Simulation summary

C_O with added F near the a-HfO₂/a-In₂O₃ interface, d_int = 2.3 Å (in a-In₂O₃, from interface #1) by TASK (remark: one site in one model; shallow levels aren't counted; includes a wider rearrangement of the stack) => q for E_VBM ≤ EF ≤ E_CBM in a-In₂O₃ 5 e
non-crystalline Si₃N₄ with surface concentrations [NH₂] = 4.3 nm⁻² and [NH] = 4.3 nm⁻², etch step (*N)2SiF2 + HCl(g) → (*N)SiClF2 + *NH (HCl breaking the Si-N back bond; once the site has reacted with 1 HF), fourfold-coordinated Si, initially 1.59/1.60 Å from its F neighbors and 1.71/1.73 Å from its N neighbors, 1.71 Å bond dissociates, 1.16 nm² simulation cell by rev-vdW-DF2//r2SCAN+rVV10 (remark: not checked against measurements; one patch of a glass that a learned potential made; one site of one small amorphous model; the surface is metastable, as it has a lower form) => reaction energy from separated reactants to product at the most favorable site found -0.86 eV
amorphous In-Ga-Zn oxide (In:Ga:Zn = 10:1:1), mean spectrum of 8 random O atoms, defect-free, quenched sample 6, 1 eV broadening, energy scale calibrated to ZnO's measured peak by r2SCAN with a full core hole (remark: such values missed their lab check; a learned potential made the glass) => O K-edge absorption onset at a cross section of 0.25 Mb 531.49 eV, O K-edge XAS intensity-weighted average energy (IWAE, 528–548 eV) 538.28 eV, 1st peak energy in O K-XANES (of 2 peaks) 533.5 eV, energy of the 2nd of 2 peaks in the O K-edge XANES 537.7 eV
the reaction SiBr(CH3)2* → SiBrCH3* + CH3* on W(110) by rev-vdW-DF2 (remark: not checked against measurements) => reaction energy E_rxn, non-interacting separate adsorbates 0.11 eV
Mg diffusion along the Σ9 (221)[1-10] symmetric tilt grain boundary in fcc Al by r2SCAN (remark: this method missed its lab check) => segregation energy, E_seg, with respect to the most stable bulk site in Al (negative for attraction) -0.15 eV
wurtzite GaN (space group P6₃mc), Sr-on-Ga substitution, charge +1, spin 1, about Cs symmetry, nucleus: Ga with 4 N at 1.93 to 1.95 Å, 4.64 Å from the atom with the most spin, mean of 2 alike by HSE06 (remark: rough, as it's sensitive to the k-mesh; the isotropic part lacks core polarization) => A_iso(⁶⁹Ga) -3.61 MHz, axial hyperfine coupling constant b of ⁶⁹Ga (with A∥ = a + 2b) 1.53 MHz
a single Si adatom on bare NiAl(110) by r2SCAN+rVV10 => adatom–Ni bond length (shortest) at the most stable site 2.24 Å, vertical adatom height in the most favourable adsorption site, referenced to the clean surface's outermost atom 1.62 Å, q_Bader at the most stable adsorption site -0.20 e, adatom spin moment magnitude (Hirshfeld) at the preferred adsorption site 0.00 μ_B
the reaction N2H4* → NH2NH* + H* on Rh(111) precovered with 2.5 Me-amd per nm², 1.57 nm² cell, Me-amd: N,N'-dimethylacetamidinate by harmonic transition-state theory on RPBE//rev-vdW-DF2 => lg(k_fwd/s⁻¹) at 200 °C 4.5, lg(k_fwd/s⁻¹) at 300 °C 5.9, lg(k_fwd/s⁻¹) at 400 °C 6.9, log10 of the reverse reaction rate per site in s⁻¹ at unit coverages and 300 °C 4.7
gaseous La(SiMe3)Cl2, name: dichloro(trimethylsilyl)lanthanum by r2SCAN-D4//ωB97X-D3(BJ) (remark: not checked against measurements) => vertical IE 7.40 eV, adiabatic IP 6.63 eV, VEA 0.84 eV, adiabatic electron affinity (rearranged anion) 1.27 eV, VDE of the rearranged anion 1.53 eV
the reaction Hacac* → acac* + H* on Ir(100), Hacac: acetylacetone (enol), acac: acetylacetonate by harmonic transition-state theory on rev-vdW-DF2 (remark: this method missed its lab check on barriers) => lg(k_fwd/s⁻¹) at 200 °C 5.8, lg(k_fwd/s⁻¹) at 300 °C 7.2, lg(k_fwd/s⁻¹) at 400 °C 8.2, log10 of the reverse reaction rate per site in s⁻¹ at unit coverages and 300 °C 4.7, common logarithm of the reaction probability per molecule striking the surface from the gas at 300 °C 0.0
a-Ga-Zn-O (cation ratio Ga:Zn = 5:1), Ga atom (bonded to 5 O; to 4 O without the defect; 3.47 Å from the defect) at an O vacancy holding one H (charge -1; as H on metal; the missing O was bonded to 3 Ga; nearest metals Ga at 1.8 Å, Ga at 1.8 Å, Ga at 1.9 Å, Zn at 3.6 Å and Ga at 3.6 Å) by r2SCAN (remark: such values missed their lab check; a learned potential made the glass; metals trap two of the electrons) => nuclear quadrupole coupling constant C_Q of ⁷¹Ga -8.8 MHz, EFG tensor asymmetry 0.71
regular Si-O bond near the interface of HfO2/nitrided SiO2 on Si(001), 1.4 Å into the amorphous SiO2 from interface 2, the first interface of SiO2 with HfO2, total charge 0, reaction: among the atoms of Si-O + a free H atom, a step that breaks Hf-O and Hf-O and forms Hf-O, Hf-O, Hf-O and O-H by LC-ωPBE (remark: one path at one site in one model; a more direct path may be much lower; the path may cross electronic states; may include a change elsewhere in the stack; not checked against measurements) => transition-state energy with respect to the separated neutral site and free H atom 1.32 eV
aqueous conversion of [Ru(C10H13N2O8)(H2O)] (octahedral, doublet, ligand bound by 2 amine N and 3 carboxyl O, protonated at carboxyl O) to [Ru(C10H13N2O8)] (octahedral, doublet, ligand bound by 2 amine N and 4 carboxyl O, protonated at carboxyl O), balanced by liquid water; ligand, in any protonation state: ethylenediaminetetraacetate by ωB97M-V/SMD//B3LYP-D4 with no outer waters (remark: not checked against measurements) => ΔG°(25 °C) 11.0 kJ mol⁻¹
reactant complex of the gas-phase protolysis Pt(CH3)CpF2 + HF → PtCpF3 + CH4, singlet spin state by PW6B95-D3(BJ)//ωB97X-D3(BJ) (remark: not checked against measurements) => ΔH(298 K) relative to separated reactants -63.6 kJ mol⁻¹
InGaZnO₄ (amorphous, low density, 5.24 g/cm³), In atom (neighbours O at 2.13, 2.14, 2.19 and 2.26 Å; nearest metal Zn at 2.84 Å; 2.88 Å from the defect) with the most spin in its sphere at an O vacancy holding one H (charge 0; as H on metal; the missing O was bonded to 2 In and 1 Ga; nearest metals Ga at 2.0 Å, In at 2.3 Å, In at 2.9 Å, Ga at 3.0 Å and In at 3.5 Å) by r2SCAN (remark: a learned potential made the glass; it may ionize in a larger cell; this form is never the stable one in HSE06) => s-projected atomic spin population (PAW sphere) 0.139 electrons, spin-up minus spin-down p occupancy of the atom's PAW sphere 0.070 electrons, atomic d spin population ρd within the PAW radius 0.008 electrons
hexagonal palladium silicide (Pd₂Si) (space group P6̄2m), cleavage along the (101̄0) plane, Fe₂P structure type, 1.49 Å gap between the cut planes, mixed Pd/Si termination on one side, pure Pd on the opposite side by r2SCAN (remark: not checked against measurements) => sum of the unrelaxed surface energies of the two cleavage faces (γ1 + γ2) 3.75 J m⁻², theoretical cohesive strength for rigid-block separation 24.5 GPa, displacement jump at peak traction 0.6 Å, unrelaxed work of separation per bond broken 0.53 eV